Computed values

When ErRuO4 [P21/c] (bands: r2scan) is calculated with constrained RPA (on r2SCAN's bands without spin), the constrained-RPA on-site interaction U for the frontier d manifold is 2.2 eV, the cRPA Hund's coupling J for the frontier d bands is 0.24 eV, the frontier d-band interaction-to-bandwidth ratio U/W (cRPA) is 1.11 and the ratio of the intersite electron-transfer energy cost to the hopping-induced orbital broadening is 1.33.